DFT results

[hybrid DFT (HSE06)] AlGa5P4As2 in #156: softest optical mode frequency at q = 0 (negative if unstable) = 45.33 cm^-1
[r²SCAN+D3(BJ)] dehydroxylated pyrophyllite (Al2Si4O11): softest optical mode frequency at q = 0 (negative if unstable) = 80.75 cm^-1
[DFT-PBEsol] V3NbC4 in #25: softest optical mode frequency at q = 0 (negative if unstable) = 115.2 cm^-1
[hybrid DFT (HSE06)] Al2Sc6O in #225: softest optical mode frequency at q = 0 (negative if unstable) = 103.5 cm^-1